DFT results

formula	space group	theory	valence-band separation E$_{v1}$ − E$_{v2}$ [eV]
NaSr$_{2}$AcTe$_{4}$	No. 10	r²SCAN+rVV10	0.00
AgPdAuF$_{6}$	No. 102	DFT-r2SCAN	0.00
K$_{2}$TiS$_{3}$	No. 15	r²SCAN+rVV10	0.11
NaBa$_{2}$AgH$_{6}$	No. 225	DFT-r2SCAN	1.91
BaSrYSbO$_{6}$	No. 16	DFT-r2SCAN	0.00
HgAs$_{2}$	No. 164	r²SCAN+rVV10	0.89
CsRb$_{2}$HTe	No. 123	r²SCAN+rVV10	0.00
CsLi$_{2}$TeI	No. 107	r²SCAN+rVV10	0.00